{"formula": "AuGa", "sg": "Pnma, orthorhombic", "xc": "DFT (r2SCAN)", "orbital-resolved DOS at EF for Au 5d (eV⁻¹ per Au atom)": 0.074, "orbital-resolved DOS at EF for Ga 4s (eV⁻¹ per Ga atom)": 0.11, "orbital-resolved DOS at EF for Ga 4p (eV⁻¹ per Ga atom)": 0.23}
{"formula": "Al₃CaPt₂", "sg": "C2/m, monoclinic", "xc": "DFT (r2SCAN)", "orbital-resolved DOS at EF for Ca 3d (eV⁻¹ per Ca atom)": 0.39, "orbital-resolved DOS at EF for Pt 5d (eV⁻¹ per Pt atom)": 0.18, "orbital-resolved DOS at EF for Al 3p (eV⁻¹ per Al atom)": 0.39}
{"formula": "CuSe", "sg": "P63mc", "xc": "DFT (r2SCAN)", "orbital-resolved DOS at EF for Cu 3d (eV⁻¹ per Cu atom)": 0.51, "orbital-resolved DOS at EF for Se 4p (eV⁻¹ per Se atom)": 0.89}
{"formula": "Ca₂Ge₄Ir₃Ti", "sg": "P4̄m2, tetragonal", "xc": "DFT (r2SCAN)", "orbital-resolved DOS at EF for Ca 3d (eV⁻¹ per Ca atom)": 0.26, "orbital-resolved DOS at EF for Ti 3d (eV⁻¹ per Ti atom)": 1.16, "orbital-resolved DOS at EF for Ir 5d (eV⁻¹ per Ir atom)": 0.62, "orbital-resolved DOS at EF for Ge 4s (eV⁻¹ per Ge atom)": 0.051, "orbital-resolved DOS at EF for Ge 4p (eV⁻¹ per Ge atom)": 0.36}
{"formula": "TbZnSn", "sg": "P63/mmc", "xc": "DFT (r2SCAN)", "orbital-resolved DOS at EF for Tb 5d (eV⁻¹ per Tb atom)": 0.29, "orbital-resolved DOS at EF for Zn 3d (eV⁻¹ per Zn atom)": 0.005, "orbital-resolved DOS at EF for Sn 5s (eV⁻¹ per Sn atom)": 0.006, "orbital-resolved DOS at EF for Sn 5p (eV⁻¹ per Sn atom)": 0.091}
{"formula": "CoCr₃N", "sg": "Cmcm, orthorhombic", "xc": "DFT (r2SCAN)", "orbital-resolved DOS at EF for Cr 3d (eV⁻¹ per Cr atom)": 0.78, "orbital-resolved DOS at EF for Co 3d (eV⁻¹ per Co atom)": 0.59, "orbital-resolved DOS at EF for N 2p (eV⁻¹ per N atom)": 0.17}
{"formula": "Ag2HgSnSe2S2", "sg": "Fmm2", "xc": "r2SCAN+rVV10", "orbital-resolved DOS at EF for Ag 4d (eV⁻¹ per Ag atom)": 0.002, "orbital-resolved DOS at EF for Hg 5d (eV⁻¹ per Hg atom)": 0.00, "orbital-resolved DOS at EF for Sn 5s (eV⁻¹ per Sn atom)": 0.00, "orbital-resolved DOS at EF for Sn 5p (eV⁻¹ per Sn atom)": 0.00, "orbital-resolved DOS at EF for Se 4p (eV⁻¹ per Se atom)": 0.006, "orbital-resolved DOS at EF for S 3p (eV⁻¹ per S atom)": 0.002}
{"formula": "CoRu2Al3", "sg": "P4/mmm", "xc": "DFT (r2SCAN)", "orbital-resolved DOS at EF for Co 3d (eV⁻¹ per Co atom)": 0.65, "orbital-resolved DOS at EF for Ru 4d (eV⁻¹ per Ru atom)": 1.26, "orbital-resolved DOS at EF for Al 3p (eV⁻¹ per Al atom)": 0.14}
{"formula": "AgSc₂Sn₄", "sg": "I4/mmm, tetragonal", "xc": "DFT (r2SCAN)", "orbital-resolved DOS at EF for Sc 3d (eV⁻¹ per Sc atom)": 0.58, "orbital-resolved DOS at EF for Ag 4d (eV⁻¹ per Ag atom)": 0.049, "orbital-resolved DOS at EF for Sn 5s (eV⁻¹ per Sn atom)": 0.079, "orbital-resolved DOS at EF for Sn 5p (eV⁻¹ per Sn atom)": 0.32}
{"formula": "AlAsV₆", "sg": "Pm3̄, cubic", "xc": "DFT (r2SCAN)", "orbital-resolved DOS at EF for V 3d (eV⁻¹ per V atom)": 1.44, "orbital-resolved DOS at EF for Al 3p (eV⁻¹ per Al atom)": 0.37, "orbital-resolved DOS at EF for As 4s (eV⁻¹ per As atom)": 0.014, "orbital-resolved DOS at EF for As 4p (eV⁻¹ per As atom)": 0.085}
{"formula": "Hf₅P₆Sc", "sg": "C2/m, monoclinic", "xc": "DFT (r2SCAN)", "orbital-resolved DOS at EF for Sc 3d (eV⁻¹ per Sc atom)": 0.48, "orbital-resolved DOS at EF for Hf 5d (eV⁻¹ per Hf atom)": 0.60, "orbital-resolved DOS at EF for P 3p (eV⁻¹ per P atom)": 0.11}
{"formula": "Mg3Ir2P2", "sg": "Cmcm", "xc": "DFT (r2SCAN)", "orbital-resolved DOS at EF for Ir 5d (eV⁻¹ per Ir atom)": 0.34, "orbital-resolved DOS at EF for P 3p (eV⁻¹ per P atom)": 0.24}
{"formula": "La5Ru2Sn", "sg": "I4/mcm", "xc": "DFT (r2SCAN)", "orbital-resolved DOS at EF for La 5d (eV⁻¹ per La atom)": 1.06, "orbital-resolved DOS at EF for La 4f (eV⁻¹ per La atom)": 0.11, "orbital-resolved DOS at EF for Ru 4d (eV⁻¹ per Ru atom)": 0.44, "orbital-resolved DOS at EF for Sn 5s (eV⁻¹ per Sn atom)": 0.029, "orbital-resolved DOS at EF for Sn 5p (eV⁻¹ per Sn atom)": 0.40}
{"formula": "GaIn₂Mg₇", "sg": "P3m1, trigonal", "xc": "DFT (r2SCAN)", "orbital-resolved DOS at EF for In 5s (eV⁻¹ per In atom)": 0.027, "orbital-resolved DOS at EF for In 5p (eV⁻¹ per In atom)": 0.78, "orbital-resolved DOS at EF for Ga 4s (eV⁻¹ per Ga atom)": 0.039, "orbital-resolved DOS at EF for Ga 4p (eV⁻¹ per Ga atom)": 0.56}
{"formula": "Ag₂Ca₃Pd", "sg": "P4/mmm, tetragonal", "xc": "DFT (r2SCAN)", "orbital-resolved DOS at EF for Ca 3d (eV⁻¹ per Ca atom)": 0.61, "orbital-resolved DOS at EF for Pd 4d (eV⁻¹ per Pd atom)": 0.079, "orbital-resolved DOS at EF for Ag 4d (eV⁻¹ per Ag atom)": 0.028}
{"formula": "Sc4Co2RhGa", "sg": "R-3m", "xc": "DFT (r2SCAN)", "orbital-resolved DOS at EF for Sc 3d (eV⁻¹ per Sc atom)": 0.27, "orbital-resolved DOS at EF for Co 3d (eV⁻¹ per Co atom)": 0.17, "orbital-resolved DOS at EF for Rh 4d (eV⁻¹ per Rh atom)": 0.067, "orbital-resolved DOS at EF for Ga 4s (eV⁻¹ per Ga atom)": 0.017, "orbital-resolved DOS at EF for Ga 4p (eV⁻¹ per Ga atom)": 0.16}